Q: What does r2SCAN+rVV10 give for GdScCl₆ in C2?
A: The calculated layer band gap is 4.33 eV and the calculated layer least direct gap within one spin is 4.41 eV.

Q: What does hybrid DFT (HSE06) give for Rh₃SBr₇ in P3m1?
A: The calculated layer band gap is 2.46 eV.

Task: estimate the hybrid DFT (HSE06) result for InAlSe₃ in Cmc2₁.
Answer: calculated layer band gap 2.28 eV

Task: estimate the hybrid DFT (HSE06) result for YSbBr₆ in C2.
Answer: calculated layer band gap 4.08 eV

Task: estimate the hybrid DFT (HSE06) result for NpSeBr in Pmmn.
Answer: calculated layer band gap 2.35 eV

Q: What does hybrid DFT (HSE06) give for AlSe in P6₃mc?
A: The calculated layer band gap is 2.68 eV.

Task: estimate the r2SCAN+rVV10 result for In₂Te₃ in C2/m.
Answer: calculated layer band gap 1.04 eV, calculated layer least direct gap 1.12 eV and calculated layer band gap with spin-orbit coupling 1.04 eV

Task: estimate the r2SCAN+U+rVV10 result for MoO(HSO4)(SO4) in P21/c.
Answer: calculated layer band gap 3.27 eV and calculated layer least direct gap 3.29 eV